Mo₂WGe₃Si₃ in Cm, neutral germanium monovacancy (V_Ge) (next to 3 Mo, 5 Si and 2 W), relative to the pure elements, supercell of 27 atoms; HSE06 (remark: doubtful: it includes the strain energy of another functional's geometry); formation energy E_f 3.09 eV
V₆GeSb in Pm3̄; AM05; density of states within about 0.4 eV of the Fermi energy 1.159 states/eV per atom